Calculated properties

compound	system	functional	remark	transition-state destabilisation relative to the clean surface, both energies referenced to the gas (positive = less stable) [eV]
reaction Ru(C6H6)(chd)* + O* → Ru(cyclo[CH2CHCHCHCHCH])(C6H6)* + OH* on Ru(0001) precovered with 5.0 O per nm²	1.59 nm² cell, chd: 1,3-cyclohexadiene	rev-vdW-DF2	this method missed its lab check on clean surfaces' barriers; the clean surface's cell may differ in width	0.36
the reaction SiI* → I* + Si* on Mo(110) precovered with 16.9 Si per nm²	1.12 nm² cell	r²SCAN+rVV10//rev-vdW-DF2	the same calculation in rev-vdW-DF2 missed its lab check on clean surfaces' barriers; the barrier may be too high, as the path starts above the reactants' lowest state; the saddle has no imaginary mode on a rigid slab; the clean surface's value is doubtful	1.89